Simulation summary

## Ti4Au2Al3 in I4/mmm
r2SCAN results
mass density: 7.47 g/cc
decomposition energy ΔEd (compound minus competing phases): 99 meV per atom
crystal binding energy relative to isolated atoms: 4.46 eV/atom
total density of states (TDOS) at EF: 0.68 per eV per atom

## Zn2Fe3RhO8 in P4_332
r2SCAN+U results
mass density: 5.81 g/cc
decomposition energy ΔEd (compound minus competing phases): -8 meV per atom

## Sn12Ta5Se22 in P1
r2SCAN+rVV10 results
computed bandgap: 0.00 eV

## AgCuZnGeS4(110) slab in I-4
r2SCAN results
γ_surf: 0.63 J/m2

## ZrMnGe in P63mc
r2SCAN results
largest local moment: 3.49 μB
net magnetization: 0.76 T
absolute DOS spin polarization at EF: 22 %
min(E_non-FM) − EFM: 27 meV per magnetic atom

## Y4Se5 in I4/m
r2SCAN results
magnetic moment per atom: 0.00 μB per atom

## TlAl3V4O16 in R-3
r2SCAN+rVV10 results
mean atomic volume: 12.8 Å³/atom

## Cs3Cu2Cl5 in Pnma
HSE06 results
computed bandgap: 4.10 eV